First-principles data

DFT-PBE gives TiMnO$_3$-II a calculated largest gap near E$_F$ of 0.905 eV and a calculated HOMO-LUMO gap of 0.905 eV.

DFT-PBEsol gives MnPdTe$_2$(10$\bar{1}$0) surface [P$\bar{3}$m1, #164] (10.7 Å thin film) an average distance from each atom to its closest neighbor of 2.740 angstrom, a film thickness (nucleus to nucleus) of 9.518 angstrom and a shortest interatomic contact of 2.718 angstrom.

DFT-PBE gives NaLi$_2$S$_3$ [Amm2, #38] (remark: doubtful: it includes the strain energy of another functional's geometry) an enthalpy of mixing ΔH$_{mix}$ from the P$\bar{6}$2m end members NaS and LiS of 36.57 meV/atom.

DFT (r2SCAN) predicts that alpha-thorium disilicide(110) surface (4.3 Å thin film) has a specific surface energy of 1.09 J/m².

r2SCAN+rVV10 predicts that Pd$_6$GeSi$_2$ [P3, #143] has a density of states within about 0.4 eV of the Fermi energy of 0.219 states/eV per atom.

DFT (LDA) gives Te substituting for S (site 2 of 3) in a sheet of Ge2S3Se (1 in 18) (remark: doubtful) a VBM depth below vacuum of 5.90 eV.

hybrid DFT (HSE06) predicts that Be$_4$SeS$_3$ [P$\bar{4}$3m, #215] has a calculated bandgap of 3.60 eV.

rev-vdW-DF2 gives an atomically thin sheet of PbSe (lead(II) selenide) [Cmcm, #63] (4L) a VBM depth below vacuum of 4.63 eV.

DFT-PBEsol gives SrTiO$_3$ (STO) [R3m, #160] an a-axis lattice constant of 5.507 angstrom and a c-axis lattice parameter of 6.753 angstrom.

DFT (r2SCAN) gives a thin film exposing the (10$\bar{1}$0) face of InGaAlAs$_3$ (slab thickness of about 7 Å, indexed in the ordered cell, As atoms nearest the surface replaced with Sb) an EA of 3.77 eV.

PET-MAD-S 1.6 (machine-learned potential) predicts that Li$_4$AgAuF$_{10}$ [Amm2, #38] (remark: doubtful: the cell and its end members may not have kept one structure) has an enthalpy of mixing ΔH$_{mix}$ from the Cmcm end members Li$_2$AgF$_5$ and Li$_2$AuF$_5$ of -2.499 meV/atom.

DFT-PBE gives the (0001) surface of C40 CrSi2 [P6222] (6.4 Å film) (remark: doubtful) an average distance from each atom to its closest neighbor of 2.418 angstrom, a film thickness (nucleus to nucleus) of 4.350 angstrom and a shortest interatomic contact of 2.343 angstrom.

DFT-PBEsol gives La substituting for Sr (site 3 of 3) in Sr5CdO6 [Pmmm] (1 in 10) an a-axis lattice constant of 3.638 angstrom, a b-axis lattice constant of 5.052 angstrom, a c-axis lattice parameter of 10.85 angstrom, a doped-site bond distance d$_{avg}$, averaged over the 6 nearest neighbours of 2.452 angstrom and a relative change in volume per atom of 2.488 %.

DFT (LDA) predicts that HfZrAl [Ima2, #46] has an a-axis lattice constant of 5.175 angstrom, a b-axis lattice constant of 6.702 angstrom and a c-axis lattice parameter of 6.708 angstrom.

DFT-PBEsol predicts that rock salt scandium mononitride(001) surface (11.2 Å thin film) has a specific surface energy of 1.35 J/m².

DFT-PBEsol predicts that V5B2Si [I4/mcm] has a ΔH$_f$ of -0.73 eV atom⁻¹.

RPBE predicts that the (111) surface plane of Tl$_2$SnCl$_6$ (thallium hexachlorostannate) [Fm$\bar{3}$m, #225] (11.9 Å thin film) (remark: doubtful: it includes the strain energy of another functional's geometry) has a specific surface energy of -0.01 J/m².

DFT-PBEsol gives a neutral Co vacancy in ZrTiCoSi2 [I-4m2] (25-atom cell, from the pure elements) an E$_f$ of 1.78 eV.

PBE+D3(BJ) predicts that a neutral vacancy on the titanium sublattice (VTi) in TiSnSe$_4$ [P$\bar{3}$m1, #164] (24-site supercell) has an average outward breathing displacement of the defect's nearest neighbours of -0.097 angstrom and a largest displacement magnitude among host-lattice atoms of 0.656 angstrom.

DFT-PBEsol gives InScO$_3$(001) surface [C2/m, #12] (13.1 Å thin film) an average distance from each atom to its closest neighbor of 2.073 angstrom, a film thickness (nucleus to nucleus) of 10.90 angstrom and a shortest interatomic contact of 1.978 angstrom.

DFT (LDA) predicts that a neutral Si vacancy (site 1 of 5) in Sn4Ge3Si5 [Cm] (36-atom cell) (remark: doubtful) has a net μ$_{spin}$ per cell of 0.000 Bohr magnetons.

DFT-PBEsol gives a neutral Sn-on-Te antisite in PbSnTe2 [R-3m] (28-atom cell) (remark: doubtful) a net μ$_{spin}$ per cell of 0.070 Bohr magnetons.

DFT-PBEsol predicts that PdNi(001) surface [C2/m, #12] (8.6 Å thin film) has a density of states within about 0.2 eV of the Fermi energy of 1.491 states/eV per atom, a spin polarisation near the Fermi level of -75.37 % and a maximum spin magnetic moment on a single atom of 0.846 Bohr magnetons.

DFT (r2SCAN) gives ThFeB4 [Cmmm] a density of states within about 0.4 eV of the Fermi energy of 0.307 states/eV per atom, a spin polarisation near the Fermi level of 16.32 % and a maximum spin magnetic moment on a single atom of 2.155 Bohr magnetons.